cubic InCuY₂ (space group #225)
functional: DFT (r2SCAN)
g(EF): 0.61 per eV per atom

cubic Cu₃LaO₄ (space group #223)
functional: r2SCAN+U
g(EF): 0.22 per eV per atom

SrSiH (space group R-3m)
functional: DFT (r2SCAN)
g(EF): 0.17 per eV per atom

tetragonal Ga₄AgMg₅ (space group #123)
functional: DFT (r2SCAN)
g(EF): 0.31 per eV per atom

orthorhombic Zn₂Cu₅Rh (space group #55)
functional: DFT (r2SCAN)
g(EF): 0.30 per eV per atom

tetragonal Bi₂PdSr (space group #129)
functional: r2SCAN+rVV10
g(EF): 0.52 per eV per atom

hexagonal Rh₆SrSi₄ (space group #187)
functional: DFT (r2SCAN)
g(EF): 0.31 per eV per atom

Mo4Al3 (space group I4/mmm)
functional: DFT (r2SCAN)
g(EF): 0.49 per eV per atom

hexagonal ZrScCSe (space group #186)
functional: DFT (r2SCAN)
g(EF): 0.45 per eV per atom

tetragonal Cu₆RhNi (space group #123)
functional: DFT (r2SCAN)
g(EF): 0.69 per eV per atom

cubic RuCoMnNb (space group #216)
functional: DFT (r2SCAN)
g(EF): 0.26 per eV per atom

orthorhombic neodymium diantimonide (NdSb₂) (space group #64)
functional: r2SCAN+rVV10
g(EF): 0.25 per eV per atom

MnPt4Zn5 (space group Pmma)
functional: DFT (r2SCAN)
g(EF): 0.33 per eV per atom

tetragonal Ga₃Zn₄MgLa₂ (space group #115)
functional: DFT (r2SCAN)
g(EF): 0.33 per eV per atom

monoclinic Pt₂TaSe₃ (space group #11)
functional: r2SCAN+rVV10
g(EF): 0.35 per eV per atom

tetragonal Zn₄Ag₃Sc (space group #123)
functional: DFT (r2SCAN)
g(EF): 0.35 per eV per atom

tetragonal Pd₃MnLa₂As₄ (space group #115)
functional: DFT (r2SCAN)
g(EF): 0.37 per eV per atom

tetragonal Zn₃PdMg₄ (space group #123)
functional: DFT (r2SCAN)
g(EF): 0.28 per eV per atom

hexagonal Sc₄C₂SbTe (space group #187)
functional: DFT (r2SCAN)
g(EF): 0.30 per eV per atom

tetragonal Cr₄LaN₄ (space group #87)
functional: DFT (r2SCAN)
g(EF): 0.18 per eV per atom

monoclinic Sn₅La₄Si₂ (space group #10)
functional: DFT (r2SCAN)
g(EF): 0.37 per eV per atom

Rh2MnAl (space group P4/mmm)
functional: DFT (r2SCAN)
g(EF): 0.44 per eV per atom

orthorhombic Sn₅Ce₃ (space group #63)
functional: DFT (r2SCAN)
g(EF): 0.82 per eV per atom

Sc4PtCu3 (space group P4/mmm)
functional: DFT (r2SCAN)
g(EF): 0.66 per eV per atom